DFT results

| crystal | system | method | remark | result |
|---|---|---|---|---|
| bare TiSi$_{2}$ (C54) (001) | reaction C2H5O* → C2H4 + OH* at a full inhibitor layer of ethanol (bound by EtOH → C2H5O* + H*; 5.1 per nm²), 1.57 nm² cell | rev-vdW-DF2//r2SCAN+rVV10 | r2SCAN+rVV10 missed its lab check on layers' densities and losses; the slab has a lower form | reaction energy with products adsorbed 0.82 eV; ΔE$_{rxn}$ to the separated products 1.17 eV; by-product desorption energy 0.35 eV |
| clean Ru(0001) | reaction RuO4 → RuO3* + O* at a full inhibitor layer of butyltrihydroxysilane (bound by Si(nBu)(OH)3 → SiC4H11O3* + ½ H2; 5.1 per nm²), less one molecule per cell,, 1.57 nm² cell, gas at 10 Pa | transition-state theory on r2SCAN+rVV10 | not checked against measurements; from a constrained structure, not a true saddle; the adsorbed precursor is ionized, so this holds only at about one per cell; the reference layer relaxed to a lower form; the top may be a constrained point on the way into the layer; with estimated vibrations | log10(A / s⁻¹) for the reaction from the adsorbed state at 250 °C 12.1; log10(k/s⁻¹) from the adsorbed state at 250 °C 5.0 |
| bare Cu(111) | reaction HfCp2Me2 → C12H15Hf* + H* (by C-H scission; HfCp2Me2 = bis(cyclopentadienyl)dimethylhafnium), 0.88 nm² cell, gas at 10 Pa | transition-state theory on optB88-vdW//r2SCAN+rVV10 | r2SCAN+rVV10 missed its lab check on sticking probabilities; assumes that the H is carried off | log10 of net reaction events per site per second at 150 °C, disregarding competing reactions -5.3; log10 of net reaction events per site per second at 250 °C, disregarding competing reactions -4.4; log10 of net reaction events per site per second at 350 °C, disregarding competing reactions -3.8; log10 of net reaction events per site per second at 450 °C, disregarding competing reactions -3.3 |
| amorphous Al2O3 with 7.2 OH per nm² | reaction butanal → butanal* (bound by its C and its O, with one of the surface's OH pulled off it and onto the C in the product's settled form), 1.11 nm² cell, gas at 10 Pa | transition-state theory on optB88-vdW//r2SCAN+rVV10 | r2SCAN+rVV10 missed its lab check on sticking probabilities; includes a surface proton's move; one patch of a glass that a learned potential made; the slab has a lower form | Arrhenius E$_{a}$ of the reaction from the adsorbed state at 250 °C 1.41 eV; log10(k/s⁻¹) from the adsorbed state at 250 °C -1.9; log10(r$_{fwd}$ / s⁻¹) per site at 250 °C, reverse reaction neglected -5.2 |
| Si(110), with one H on each top Si atom | reaction Si-H* + MoOCl4 → Si-(MoOCl4·H)*, 1.25 nm² cell | r2SCAN+rVV10 | - | H–Mo separation at the saddle point for the bond that forms 1.84 Å; O–Si separation at the saddle point for the bond that forms 2.34 Å; Si–H separation at the saddle point for the bond that breaks 1.64 Å; TS imaginary frequency (lower bound) 175 cm⁻¹ |
| a-TiO$_{2}$ (4.1 OH/nm²) | TiCl4 adsorbed on a full inhibitor layer of (dimethylamino)trimethylsilane (bound by SiMe3(NMe2) + H* → SiC3H9* + C2H7N; 3.4 per nm²), less one molecule per cell,, 1.46 nm² cell, gas at 10 Pa | transition-state theory on ωB97M-V//r2SCAN+rVV10 | not checked against measurements; it binds more strongly between the inhibitors; one patch of a glass that a learned potential made; rates may be too high at low temperature; with estimated vibrations | base-10 logarithm of the equilibrium fractional coverage of the intact adsorbate at 250 °C, without reactions -2.5 |
| a-Ta$_{2}$O$_{5}$ (4.7 OH/nm²) | reaction O-H* + Ru(cymene)(chd) → O-Ru(cymene)(chd·H)* (Ru(cymene)(chd) = (1,3-cyclohexadiene)(p-cymene)ruthenium), 1.27 nm² cell, gas at 10 Pa | transition-state theory on rev-vdW-DF2//r2SCAN+rVV10 | this method missed its lab check on sticking probabilities; a lower path may exist; one patch of a glass that a learned potential made; other bonds change too; the product can fall back, so it assumes a further step that takes 1 s; the slab has a lower form | log10 of net reaction events per site per second at 150 °C, disregarding competing reactions -8.4; log10 of net reaction events per site per second at 250 °C, disregarding competing reactions -10.0; log10 of net reaction events per site per second at 350 °C, disregarding competing reactions -11.1; log10 of net reaction events per site per second at 450 °C, disregarding competing reactions -11.9 |
| clean Co(0001) | reaction HfCl4 → HfCl3* + Cl* at a full inhibitor layer of ethanol (bound by EtOH → C2H5O* + ½ H2; 5.4 per nm²), less one molecule per cell,, 1.47 nm² cell, gas at 10 Pa | transition-state theory on optB88-vdW//r2SCAN+rVV10 | not checked against measurements; from a constrained structure, not a true saddle; the inhibitors move aside, over an unknown barrier; the reference layer relaxed to a lower form; the top may be a constrained point on the way into the layer; with estimated vibrations | log10 of net reaction events per site per second at 150 °C, disregarding competing reactions -1.4; log10 of net reaction events per site per second at 250 °C, disregarding competing reactions -1.2; log10 of net reaction events per site per second at 350 °C, disregarding competing reactions -1.4 |
| bare W(110) | tetrakis(dimethylamido)zirconium adsorbed on a full inhibitor layer of aniline (bound by aniline → C6H6N* + ½ H2; 2.7 per nm²), 1.48 nm² cell | transition-state theory on optB88-vdW//r2SCAN+rVV10 | not checked against measurements; with estimated vibrations | Arrhenius parameter E$_{a}$ of molecular desorption at 250 °C 1.05 eV; log10(k$_{des}$/s⁻¹) for molecular desorption at 150 °C 6.4; log10(k$_{des}$/s⁻¹) for molecular desorption at 250 °C 8.8; log10(k$_{des}$/s⁻¹) for molecular desorption at 350 °C 10.5 |
| a-HfO$_{2}$ (6.7 OH/nm²) | tetrakis(dimethylamido)hafnium adsorbed on a full inhibitor layer of imidazole (bound by imidazole + OH* → C3H3N2* + H2O; 3.3 per nm²), less one molecule per cell,, 1.19 nm² cell | HSE06-D3(BJ)//r2SCAN+rVV10 | not checked against measurements; a better pose may have been missed; one patch of a glass that a learned potential made | adsorption energy for molecular (undissociated) adsorption, negative if favourable -1.48 eV |
| bare WC(0001), ending in W | tetrakis(dimethylamido)hafnium adsorbed on a full inhibitor layer of aniline (bound by aniline → C6H6N* + ½ H2; 3.4 per nm²), less one molecule per cell,, 0.88 nm² cell | rev-vdW-DF2//r2SCAN+rVV10 | not checked against measurements; crowded by its periodic images; the layer has a lower form | adsorption energy for molecular (undissociated) adsorption, negative if favourable -1.02 eV |
| a-SiO$_{2}$ (4.1 OH/nm²) | reaction O-[C4H12NSi]* + Mo(NMe2)4 → O-Mo(NMe2)3* + [C4H12NSi]NMe2 (Mo(NMe2)4 = tetrakis(dimethylamido)molybdenum) at a full inhibitor layer of bis(dimethylamino)dimethylsilane (bound by SiMe2(NMe2)2 + H* → SiC4H12N* + C2H7N; 2.1 per nm²), 1.45 nm² cell | HSE06-D3(BJ)//r2SCAN+rVV10 | not checked against measurements; its electronic state is in doubt; one patch of a glass that a learned potential made; the slab has a lower form | energy change of reaction from isolated reactants to adsorbed products 1.13 eV |
| pristine TiN(100) | Mo(CO)6 adsorbed on a full inhibitor layer of bis(dimethylamino)dimethylsilane (bound by SiMe2(NMe2)2 → SiC4H12N* + C2H6N*; 1.1 per nm²), less one molecule per cell,, 1.78 nm² cell | rev-vdW-DF2//r2SCAN+rVV10 | not checked against measurements; its electronic state is in doubt | adsorption energy for molecular (undissociated) adsorption, negative if favourable -1.25 eV |
| clean Mo(110) | MoF6 adsorbed on a full inhibitor layer of trimethoxy(propyl)silane (bound by Si(nPr)(OMe)3 → SiC5H13O2* + CH2O* + ½ H2; 2.0 per nm²), 1.54 nm² cell | r2SCAN+rVV10 | not checked against measurements; it binds more strongly between the inhibitors; the adsorbed precursor is ionized, so this holds only at about one per cell | adsorption energy for molecular (undissociated) adsorption, negative if favourable -2.12 eV |
| a-InGaZnO$_{4}$ (6.9 OH/nm²) | reaction Mo(PhEt)2 → Mo(PhEt)* + PhEt (Mo(PhEt)2 = bis(ethylbenzene)molybdenum), 1.16 nm² cell | HSE06-D3(BJ)//r2SCAN+rVV10 | r2SCAN+rVV10 missed its lab check on barriers; a lower path may exist; crowded by its periodic images; one patch of a glass that a learned potential made; the slab has a lower form | E$_{TS}$ relative to the separated reactants 0.44 eV |
| hydroxylated h-La$_{2}$O$_{3}$(0001) with 10.0 OH nm⁻² | reaction O-H* + Hf(NMe2)4 → O-Hf(NMe2)3* + HNMe2 (Hf(NMe2)4 = tetrakis(dimethylamido)hafnium), 1.20 nm² cell | HSE06-D3(BJ)//r2SCAN+rVV10 | not checked against measurements; other bonds change too; the slab has a lower form; the surface has many forms, and lower ones may exist | energy change of reaction from isolated reactants to adsorbed products -2.54 eV; E(separated products) − E(separated reactants) -2.28 eV; by-product desorption energy 0.25 eV |
| amorphous MoO3 with 4.1 OH per nm² (a model of molybdenum's native oxide), carrying the product of Ru(cymene)(chd) → Ru(cymene)* + chd | reaction Ru(cymene)* + H2 → RuH(cymene)* + H* (with that H on an atom that held the fragment), 1.46 nm² cell | r2SCAN+rVV10 | not checked against measurements; a lower path may exist; from a constrained structure, not a true saddle; includes a rearrangement of the surface; one patch of a glass that a learned potential made; the precursor's own reaction is doubtful | surface reaction barrier starting from the adsorbed state 0.35 eV |
| bare W$_{2}$N(001) isostructural with tetragonal β-Mo$_{2}$N | reaction Ru(tmm)(CO)3 → C7H5O3Ru* + H* (by C-H scission, on the surface's metal atoms; Ru(tmm)(CO)3 = tricarbonyl(trimethylenemethane)ruthenium), 1.46 nm² cell, gas at 10 Pa | transition-state theory on r2SCAN+rVV10 | this method missed its lab check on sticking probabilities; its electronic state is in doubt; the slab has a lower form | log10 of the back-reaction rate constant in s⁻¹ at 250 °C 4.3 |
| ZnO(0001) (wurtzite, hydroxylated, bridging OH 5.6/nm²) | reaction O-H* + MoF6 → O-MoF5* + HF (with that O pulled off the surface in the product's settled form), 1.08 nm² cell, gas at 10 Pa | transition-state theory on HSE06-D3(BJ)//r2SCAN+rVV10 | not checked against measurements; the polar slab has an unscreened field | Arrhenius activation energy for desorption of the gaseous product at 250 °C 0.45 eV; log10 of the rate coefficient for desorption of the gaseous product in s⁻¹ at 250 °C 11.0 |
| pristine cubic TaN(100), distorted | reaction MoCl5 → MoCl4* + Cl*, 1.54 nm² cell | r2SCAN+rVV10 | not checked against measurements; a structure isn't fully relaxed; the ideal slab's distortion is peculiar to this cell | energy change of reaction from isolated reactants to adsorbed products -8.53 eV |
| GaN(0001) with 0.75 ML OH + 0.25 ML H$_{2}$O on the surface Ga atoms | bis(ethylcyclopentadienyl)ruthenium adsorbed, 1.05 nm² cell, gas at 10 Pa | transition-state theory on r2SCAN+rVV10 | not checked against measurements; the polar slab has an unscreened field; the slab has a lower form | base-10 logarithm of the equilibrium fractional coverage of the intact adsorbate at 250 °C, without reactions -6.5 |
| amorphous Si$_{3}$N$_{4}$ with surface densities of 4.3 NH$_{2}$ and 4.3 NH per nm² | reaction N-H* + Hf(NMe2)4 → N-Hf(NMe2)3* + HNMe2 (Hf(NMe2)4 = tetrakis(dimethylamido)hafnium) at a full inhibitor layer of pinacolborane (bound by HBpin + H* → BC6H12O2* + H2; 1.7 per nm²), less one molecule per cell,, 1.16 nm² cell | HSE06-D3(BJ)//r2SCAN+rVV10 | not checked against measurements; crowded by its periodic images; its edge-sharing tetrahedra may be unusually reactive; one patch of a glass that a learned potential made; the slab has a lower form | surface reaction barrier starting from the adsorbed state 0.24 eV |
| clean Ir(111) | bis(ethylcyclopentadienyl)ruthenium adsorbed, 1.02 nm² cell, gas at 10 Pa | transition-state theory on r2SCAN+rVV10 | crowded by its periodic images; the adsorbed molecule has a nearly broken bond | base-10 logarithm of the equilibrium fractional coverage of the intact adsorbate at 250 °C, without reactions 0.0 |
| hydroxylated monoclinic ZrO2(-111), with 4.5 bridging OH per nm², carrying the product of O-H* + RuCpEt(CO)2 → O-RuEt(CO)2* + CpH | reaction RuEt(CO)2* + H2 → RuH(CO)2* + C2H6, 1.33 nm² cell | HSE06-D3(BJ)//r2SCAN+rVV10 | not checked against measurements; the reference surface relaxed to a lower form | energy change of reaction from isolated reactants to adsorbed products -0.91 eV; E(separated products) − E(separated reactants) -0.50 eV; energy of the separated products relative to the separated reactants, with surface annealing -0.87 eV; by-product desorption energy 0.41 eV |
| dimerized Ge(100)-(2×1) surface saturated with one H atom per dimer atom | Mo(CO)6 adsorbed, 1.28 nm² cell | r2SCAN+rVV10 | not checked against measurements | adsorption energy for molecular (undissociated) adsorption, negative if favourable -0.45 eV |